{"formula": "Fe2O3", "sg": "R-3c", "case": "(0001) surface, 6.6 Å film", "xc": "r2SCAN", "remark": "doubtful: it includes the strain energy of another functional's geometry", "surface energy γ [J/m^2]": 0.72, "observed": "Fe2O3 (R-3c): mean surface energy 1.357 J/m²"}
{"formula": "(010)-oriented Ta₂Co₃Cu₃ surface", "sg": "Cm, no. 8", "case": "9.0 Å thin film", "xc": "PET-OMat-S (machine-learned potential)", "surface energy γ [J/m^2]": 2.31}
{"formula": "(110)-oriented ordered Cd₀.₇₅Hg₀.₂₅S surface", "sg": "Pmn2₁, no. 31", "case": "10.8 Å thin film", "xc": "r2SCAN", "surface energy γ [J/m^2]": 0.35}
{"formula": "(001)-oriented ZrPtGa₂ surface", "sg": "Pnma, no. 62", "case": "19.7 Å thin film", "xc": "r2SCAN+SOC", "remark": "doubtful: it includes the strain energy of another functional's geometry", "surface energy γ [J/m^2]": 1.91}
{"formula": "AgCu6", "sg": "Immm", "case": "(100) surface, 5.3 Å film", "xc": "HISS", "remark": "doubtful: it includes the strain energy of another functional's geometry", "surface energy γ [J/m^2]": 1.39}
{"formula": "(110)-oriented B1 AgBr surface", "case": "14.0 Å thin film", "xc": "LDA", "remark": "doubtful: it includes the strain energy of another functional's geometry", "surface energy γ [J/m^2]": 0.48}
{"formula": "(001)-oriented ZrCoGe surface", "sg": "Pnma, no. 62", "case": "10.7 Å thin film", "xc": "HSE06", "remark": "doubtful: it includes the strain energy of another functional's geometry", "surface energy γ [J/m^2]": 2.65}
{"formula": "(112̄0)-oriented MgCd₂Se₂Te surface", "sg": "P3m1, no. 156", "case": "8.7 Å thin film", "xc": "r2SCAN", "surface energy γ [J/m^2]": 0.33}
{"formula": "ZrIn2", "sg": "I41/amd", "case": "(001) surface, 6.8 Å film", "xc": "LDA", "remark": "doubtful: it includes the strain energy of another functional's geometry", "surface energy γ [J/m^2]": 1.33}
{"formula": "Ir3Co", "sg": "R-3m", "case": "(11-20) surface, 5.4 Å film", "xc": "BEEF-vdW", "remark": "doubtful: it includes the strain energy of another functional's geometry", "surface energy γ [J/m^2]": 2.87}
{"formula": "(101̄0)-oriented Sr₆RhSb₂ surface", "sg": "P6̄2m, no. 189", "case": "22.5 Å thin film", "xc": "PET-OMAD-S (machine-learned potential)", "surface energy γ [J/m^2]": 0.41}
{"formula": "(010)-oriented ordered CdSe₀.₆Te₀.₄ surface", "sg": "R3m, no. 160", "case": "8.8 Å thin film", "xc": "bond-order (force field)", "surface energy γ [J/m^2]": 0.64}
{"formula": "(100)-oriented MnFe₂Ni₃ surface", "sg": "C2/m, no. 12", "case": "7.4 Å thin film", "xc": "r2SCAN+rVV10", "remark": "doubtful: it includes the strain energy of another functional's geometry", "surface energy γ [J/m^2]": 2.56}
{"formula": "(100)-oriented Nb₂Ti₃C₅ surface", "sg": "C2/m, no. 12", "case": "17.8 Å thin film", "xc": "PET-OMAD-S (machine-learned potential)", "surface energy γ [J/m^2]": 3.94}
{"formula": "LuAg4", "sg": "I4/m", "case": "(100) surface, 9.9 Å film", "xc": "vdW-DF", "remark": "doubtful: it includes the strain energy of another functional's geometry", "surface energy γ [J/m^2]": 1.23}
{"formula": "(001)-oriented YAgS₂ surface", "sg": "P4̄2₁m, no. 113", "case": "8.2 Å thin film", "xc": "optB86b-vdW", "remark": "doubtful: it includes the strain energy of another functional's geometry", "surface energy γ [J/m^2]": 0.71}
{"formula": "BiGaO3", "sg": "Pmc21", "case": "(010) surface, 11.8 Å film", "xc": "MACE-MPA-0+D3(BJ) (machine-learned potential)", "surface energy γ [J/m^2]": 1.03}
{"formula": "Ti5Fe4Rh", "sg": "P4/mmm", "case": "(110) surface, 4.2 Å film", "xc": "SevenNet-0 (machine-learned potential)", "surface energy γ [J/m^2]": 1.81}
{"formula": "Ag2AlBSe4", "sg": "I-4", "case": "(100) surface, 14.4 Å film", "xc": "MACE-MPA-0 (machine-learned potential)", "surface energy γ [J/m^2]": 0.54}
{"formula": "(101̄1)-oriented alpha-B surface", "case": "8.0 Å thin film", "xc": "LDA", "surface energy γ [J/m^2]": 2.69}
{"formula": "(112̄0)-oriented Co₂PdNi surface", "sg": "P6̄m2, no. 187", "case": "7.7 Å thin film", "xc": "PBEsol", "surface energy γ [J/m^2]": 2.24}
{"formula": "MgZr3N4", "sg": "I4/mmm", "case": "(100) surface, 4.5 Å film", "xc": "r2SCAN", "surface energy γ [J/m^2]": 1.56}
{"formula": "Cs2Tl3Cl5", "sg": "C2/m", "case": "(010) surface, 9.1 Å film", "xc": "HSE06", "surface energy γ [J/m^2]": 0.10}
{"formula": "(010)-oriented MgInBr₃ surface", "sg": "Pnma, no. 62", "case": "3.9 Å thin film", "xc": "AM05", "remark": "doubtful: it includes the strain energy of another functional's geometry", "surface energy γ [J/m^2]": 0.12}
{"formula": "(100)-oriented BaMgO₂ surface", "sg": "P4/nmm, no. 129", "case": "5.9 Å thin film", "xc": "r2SCAN+D4", "surface energy γ [J/m^2]": 1.13}
{"formula": "Y5CS5", "sg": "C2/m", "case": "(010) surface, 8.1 Å film", "xc": "r2SCAN+SOC", "surface energy γ [J/m^2]": 0.67}
{"formula": "Ta2CN", "sg": "P-6m2", "case": "(11-20) surface, 7.4 Å film", "xc": "r2SCAN+SOC", "remark": "doubtful: it includes the strain energy of another functional's geometry", "surface energy γ [J/m^2]": 2.96}
{"formula": "(110)-oriented Ca₃Pd₂Ag surface", "sg": "P4/mmm, no. 123", "case": "7.5 Å thin film", "xc": "r2SCAN+SOC", "surface energy γ [J/m^2]": 0.75}
{"formula": "ScPd2AgGa2", "sg": "P-3m1", "case": "(10-10) surface, 7.6 Å film", "xc": "OFR2", "remark": "doubtful: it includes the strain energy of another functional's geometry", "surface energy γ [J/m^2]": 1.46}
{"formula": "(112̄0)-oriented Ti₂CSb surface", "sg": "R3̄m, no. 166", "case": "4.8 Å thin film", "xc": "r2SCAN+rVV10", "surface energy γ [J/m^2]": 2.04}
{"formula": "(010)-oriented Sc₆SiSe₃S₂ surface", "sg": "C2/m, no. 12", "case": "5.6 Å thin film", "xc": "PBEsol", "surface energy γ [J/m^2]": 1.09}
{"formula": "HfCuSi2", "sg": "P4/nmm", "case": "(100) surface, 3.7 Å film", "xc": "PBEsol", "surface energy γ [J/m^2]": 1.82}